DFT results

r2SCAN predicts that C at the Σ5 (001) twist GB in fcc Cu (lowest-energy site, one solute atom per 0.64 nm²) has a solute-to-nearest-Cu distance for the C solute of 1.98 Å, a Bader charge of the C solute of -1.04 e and a Voronoi volume of the C solute of 7.8 Å^3.